Task: estimate the PBE0-D3(BJ)//ωB97X-D3(BJ) result for the gas-phase dissociative ionization e⁻ + GaMe2(nPr) → GaMe2 + nPr⁺ (rearranged) + 2 e⁻ (remark: not checked against measurements).
Answer: thermodynamic energy threshold E_thr at 0 K 10.13 eV

Task: estimate the r2SCAN-D4//ωB97X-D3(BJ) result for the gas-phase dissociative ionization e⁻ + AlMe2(OtBu) → AlMe2 + OtBu⁺ (rearranged) + 2 e⁻ (remark: not checked against measurements).
Answer: thermodynamic energy threshold E_thr at 0 K 10.74 eV

Task: estimate the r2SCAN-D4//ωB97X-D3(BJ) result for the gas-phase ion-pair formation e⁻ + MoCpH2 → MoH2⁺ (rearranged) + Cp⁻ + e⁻ (remark: not checked against measurements).
Answer: thermodynamic energy threshold E_thr at 0 K 8.86 eV

Q: What does PBE0-D3(BJ)//ωB97X-D3(BJ) give for NH2⁻ formation from CoCl2(NH2) by gas-phase DEA with loss of neutral CoCl2 (remark: not checked against measurements)?
A: The thermodynamic energy threshold E_thr at 0 K is 0.95 eV.

Q: What does ωB97M-V//ωB97X-D3(BJ) give for the gas-phase electron-impact dissociative ionization Ru(PH3) + e⁻ → Ru⁺ + PH3 + 2e⁻ (remark: not checked against measurements; a species has a lower, rearranged form; an atom's spin-orbit lowering may be too small)?
A: The thermodynamic energy threshold E_thr at 0 K is 8.14 eV.

Q: What does ωB97M-V//ωB97X-D3(BJ) give for the gas-phase dissociative electron attachment e⁻ + InH3(NMe3) → InH2(NMe3) + H⁻ (remark: not checked against measurements)?
A: The thermodynamic energy threshold E_thr at 0 K is 2.45 eV.

Q: What does PBE0-D3(BJ)//ωB97X-D3(BJ) give for dissociative electron attachment to gas-phase ReH3 yielding ReH2⁻ + H (remark: not checked against measurements; a ground state's spin is unsure)?
A: The thermodynamic energy threshold E_thr at 0 K is 1.36 eV.

Task: estimate the r2SCAN-D4//ωB97X-D3(BJ) result for the gas-phase dissociative electron attachment e⁻ + SiMe3(SH) → SiMe2(SH)⁻ + CH3 (remark: not checked against measurements).
Answer: thermodynamic energy threshold E_thr at 0 K 2.33 eV

Q: What does B2GP-PLYP-D3(BJ)//ωB97X-D3(BJ) give for the gas-phase ion-pair formation e⁻ + CH2SiMe3 → SiMe3⁺ + CH2⁻ + e⁻ (parent molecule: trimethylsilylmethyl radical) (remark: not checked against measurements)?
A: The thermodynamic energy threshold E_thr at 0 K is 9.91 eV.

Task: estimate the CCSD(T)//ωB97X-D3(BJ) result for dissociative electron ionisation of an isolated Zn(NH2)2 molecule into Zn(NH2)⁺, neutral NH2 and 2 outgoing electrons (remark: not checked against measurements).
Answer: thermodynamic energy threshold E_thr at 0 K 11.70 eV

Q: What does CCSD(T)//ωB97X-D3(BJ) give for the gas-phase ion-pair formation e⁻ + HfCl3(NHMe) → HfCl2(NHMe)⁺ + Cl⁻ + e⁻ (remark: not checked against measurements)?
A: The thermodynamic energy threshold E_thr at 0 K is 8.68 eV.

Task: estimate the B2GP-PLYP-D3(BJ)//ωB97X-D3(BJ) result for the gas-phase dissociative ionization e⁻ + Ru(allyl)Br(CO) → RuBr(CO) + allyl⁺ + 2 e⁻ (remark: not checked against measurements; a ground state's spin is unsure).
Answer: thermodynamic energy threshold E_thr at 0 K 11.67 eV

Q: What does r2SCAN-D4//ωB97X-D3(BJ) give for the gas-phase dissociative electron attachment e⁻ + HfH(iPr)3 → Hf(iPr)3 + H⁻ (remark: not checked against measurements)?
A: The thermodynamic energy threshold E_thr at 0 K is 2.81 eV.

Q: What does PBE0-D3(BJ)//ωB97X-D3(BJ) give for the gas-phase dissociative ionization e⁻ + Rh(C5Me5)(C2H4) → Rh(C2H4)⁺ + C5Me5 + 2 e⁻ (remark: not checked against measurements)?
A: The thermodynamic energy threshold E_thr at 0 K is 10.23 eV.

Task: estimate the r2SCAN-D4//ωB97X-D3(BJ) result for dissociative electron attachment to gas-phase CHF3 yielding CF3⁻ + H (remark: not checked against measurements).
Answer: thermodynamic energy threshold E_thr at 0 K 2.76 eV

Q: What does B2GP-PLYP-D3(BJ)//ωB97X-D3(BJ) give for Cl-atom loss on electron ionization of gaseous TiCl3(NH3) (products: TiCl2(NH3)⁺ + Cl + 2 e⁻) (remark: not checked against measurements)?
A: The thermodynamic energy threshold E_thr at 0 K is 11.27 eV.

Task: estimate the ωB97M-V//ωB97X-D3(BJ) result for electron ionization of gaseous BBr with loss of a neutral bromine atom to leave B⁺ + 2e⁻ (remark: not checked against measurements).
Answer: thermodynamic energy threshold E_thr at 0 K 12.62 eV

Task: estimate the PBE0-D3(BJ)//ωB97X-D3(BJ) result for fragmentation of the vapor-phase ZrF4(py) complex on electron capture into a ZrF4⁻ ion and a pyridine molecule (py: pyridine) (remark: not checked against measurements).
Answer: thermodynamic energy threshold E_thr at 0 K 0.46 eV

Q: What does B2GP-PLYP-D3(BJ)//ωB97X-D3(BJ) give for the gas-phase ion-pair formation e⁻ + AlMe3(py) → AlMe3⁻ + pyridine⁺ + e⁻ (py: pyridine) (remark: not checked against measurements)?
A: The thermodynamic energy threshold E_thr at 0 K is 10.37 eV.

Task: estimate the B2GP-PLYP-D3(BJ)//ωB97X-D3(BJ) result for the dissociative attachment process e + ScCl2I → Cl⁻ + ScClI in the gas phase (remark: not checked against measurements).
Answer: thermodynamic energy threshold E_thr at 0 K 1.71 eV

Task: estimate the PBE0-D3(BJ)//ωB97X-D3(BJ) result for dissociative electron attachment to gas-phase SnH(NH2) yielding Sn(NH2)⁻ + H (remark: not checked against measurements).
Answer: thermodynamic energy threshold E_thr at 0 K 1.98 eV

Q: What does ωB97M-V//ωB97X-D3(BJ) give for the gas-phase ion-pair formation e⁻ + BBr3(PMe3) → BBr3⁻ + PMe3⁺ + e⁻ (remark: not checked against measurements)?
A: The thermodynamic energy threshold E_thr at 0 K is 8.52 eV.

Q: What does ωB97M-V//ωB97X-D3(BJ) give for the gas-phase dissociative ionization e⁻ + ZnCl2(NMe3) → ZnCl(NMe3) + Cl⁺ + 2 e⁻ (remark: not checked against measurements)?
A: The thermodynamic energy threshold E_thr at 0 K is 17.69 eV.

Q: What does B2GP-PLYP-D3(BJ)//ωB97X-D3(BJ) give for the gas-phase dissociative ionization e⁻ + HfEt(NMe2)2 → HfEt(NMe2)⁺ (rearranged) + NMe2 + 2 e⁻ (remark: not checked against measurements)?
A: The thermodynamic energy threshold E_thr at 0 K is 9.73 eV.

Q: What does B2GP-PLYP-D3(BJ)//ωB97X-D3(BJ) give for the electron-induced cleavage of a free TiCl(OH)3 molecule into neutral TiCl(OH)2, the OH⁺ fragment ion and 2 outgoing electrons (remark: not checked against measurements)?
A: The thermodynamic energy threshold E_thr at 0 K is 17.42 eV.

Task: estimate the r2SCAN-D4//ωB97X-D3(BJ) result for the gas-phase dissociative ionization e⁻ + SiCl2(thf) → SiCl2⁺ + THF + 2 e⁻ (thf: tetrahydrofuran) (remark: not checked against measurements).
Answer: thermodynamic energy threshold E_thr at 0 K 10.15 eV

Task: estimate the CCSD(T)//ωB97X-D3(BJ) result for the gas-phase dissociative ionization e⁻ + MoOS → MoS⁺ + O + 2 e⁻ (remark: not checked against measurements; some of this molecule's thresholds have a large triples correction; spin-contaminated).
Answer: thermodynamic energy threshold E_thr at 0 K 13.68 eV

Q: What does r2SCAN-D4//ωB97X-D3(BJ) give for the gas-phase dissociative ionization e⁻ + Mo(NtBu)2Me → Mo(NtBu)2 + CH3⁺ + 2 e⁻ (remark: not checked against measurements; a ground state's spin is unsure)?
A: The thermodynamic energy threshold E_thr at 0 K is 12.96 eV.

Task: estimate the B2GP-PLYP-D3(BJ)//ωB97X-D3(BJ) result for the gas-phase dissociative ionization e⁻ + B(NMe3) → B⁺ + NMe3 + 2 e⁻ (remark: not checked against measurements).
Answer: thermodynamic energy threshold E_thr at 0 K 9.37 eV

Task: estimate the B2GP-PLYP-D3(BJ)//ωB97X-D3(BJ) result for Br-atom loss on electron ionization of gaseous MoBr(CO)2 (products: Mo(CO)2⁺ + Br + 2 e⁻) (remark: not checked against measurements; a ground state's spin is unsure).
Answer: thermodynamic energy threshold E_thr at 0 K 10.75 eV

Q: What does CCSD(T)//ωB97X-D3(BJ) give for OH⁻ formation from SnCl2(OH) by gas-phase DEA with loss of neutral SnCl2 (remark: not checked against measurements)?
A: The thermodynamic energy threshold E_thr at 0 K is 0.06 eV.

Task: estimate the r2SCAN-D4//ωB97X-D3(BJ) result for dissociative electron attachment to gas-phase MoSCl2 yielding MoSCl⁻ + Cl (remark: not checked against measurements).
Answer: thermodynamic energy threshold E_thr at 0 K 2.27 eV